| Crystal | Space group | Method | Remark | Result |
|---|---|---|---|---|
| niobium iron antimonide half-Heusler | - | r²SCAN | signs depend on the cell's orientation | d14 -29.1 pC/N |
| triclinic N2 O1 Zr2 | P1 | r²SCAN | signs depend on the cell's orientation | d11 -0.4 pC/N; d12 0.2 pC/N; d13 0.1 pC/N; d14 -0.2 pC/N; d15 -0.3 pC/N; d16 0.7 pC/N |